Simulation summary

r2SCAN+rVV10 gives ScSnO2 (R-3m, No. 166) a DOS near EF (about ±0.4 eV) of 0.119 states/eV per atom.
DFT-r2SCAN predicts that a neutral vacant Ga site (next to 2 As and 2 Sb) in In3Ga3AsSb5 (Cm, No. 8) (supercell size: 36 atoms) has a DOS near EF (about ±0.4 eV) of 0.284 states/eV per atom.
N12 gives Sn3Ge3Si (P1, No. 1) a DOS near EF (about ±0.4 eV) of 0.105 states/eV per atom.
rev-vdW-DF2 gives a Sc dopant on a Hf site in Hf3Si (Pm-3n, No. 223) (site fraction 1/24) a DOS near EF (about ±0.4 eV) of 1.075 states/eV per atom.
BEEF-vdW predicts that a Sc dopant on an Y site (next to 7 Pd) in Y4Pd3Cu (Pmm2, No. 25) (site fraction 1/16) has a DOS near EF (about ±0.4 eV) of 0.713 states/eV per atom.
HISS gives a B dopant on a P site in SrPdP (I41md, No. 109) (site fraction 1/10) a DOS near EF (about ±0.4 eV) of 0.302 states/eV per atom.
DFT-PBEsol predicts that a Te dopant on a Sb site in Ga3NPSb (C2, No. 5) (site fraction 1/5) (remark: doubtful: it relaxed to a cell whose proportions differ from the given one's by over 8%) has a DOS near EF (about ±0.4 eV) of 0.206 states/eV per atom.
r2SCAN+SOC predicts that a Cu dopant on a Pd site in PdPtNi2Ge2 (P4mm, No. 99) (site fraction 1/4) has a DOS near EF (about ±0.4 eV) of 0.281 states/eV per atom.